Calculated properties

Ca2PdO4 in Pbam, O_i defect; r2SCAN with HSE06 band edges (remark: further charges may be stable); unpaired electrons (charge 0) 0.00; unpaired electrons (charge -1) 1
zircon-type ZrSiO4, Al_Si defect; PBE0; transition level above valence band (+1/0) 0.58 eV; transition level above valence band (0/-1) 0.99 eV
GdMoO4(110) surface in I41/amd, terminated by 2 O over GdMo, from the bulk band edges; r2SCAN+U; electron affinity 4.30 eV
TiGeTe in P4/nmm; r2SCAN+rVV10; exfoliation energy 29.2 meV/Å²; exfoliation energy 64 meV/atom; layer states at Fermi level 0.33 per eV per atom; layer work function 4.93 eV; layer thickness between outermost nuclei 6.63 Å